Simulation summary

- Zr5Pd5Cu2Au8 in P2/c: r2SCAN meta-GGA volume 17.0 Å³/atom
- W2Pt2C in P6_3/mmc: r2SCAN meta-GGA density 18.91 g/cm³, energy above competing phases 95 meV/atom, cohesive energy 7.17 eV/atom, states at Fermi level 0.59 per eV per atom
- In3GaN4(120) surface in Pmn2_1: r2SCAN meta-GGA surface energy 1.60 J/m2
- Mn4SiB4 in Immm: r2SCAN meta-GGA bulk modulus 219 GPa
- KMg2V4Si8O24 in P2/m: r2SCAN meta-GGA energy of formation -2.89 eV/atom
- Co3CuAl4 in Im-3m: r2SCAN meta-GGA shear modulus 99 GPa, Young's modulus 245 GPa
- Cs3TlNi2Te3S in P21: r2SCAN meta-GGA shear modulus 8 GPa, Young's modulus 21 GPa
- VO2(OH) in P-1: r²SCAN+U+rVV10 density 2.80 g/cm³, energy above competing phases 53 meV/atom
- CdGe2O5 in Pbam: r2SCAN meta-GGA net moment 0.00 μB/atom
- SnMoO4F2 in P-1: r²SCAN+rVV10 energy of formation -2.24 eV/atom
- ScWOs(211) surface in Imma: r2SCAN meta-GGA work function 4.00 eV
- SrInVO5 in C2/c: r2SCAN meta-GGA volume 14.3 Å³/atom
- MgNiGa5 in P4/mmm: r2SCAN meta-GGA energy of formation -0.15 eV/atom
- BaIrGe3 in Cmmm: r2SCAN meta-GGA net moment 0.00 μB/atom
- BaSrNiWO6(111) surface in F-43m: r2SCAN meta-GGA (remark: may be polar) surface energy 1.59 J/m2
- TaWCoBi in Cmcm: r2SCAN meta-GGA volume 19.2 Å³/atom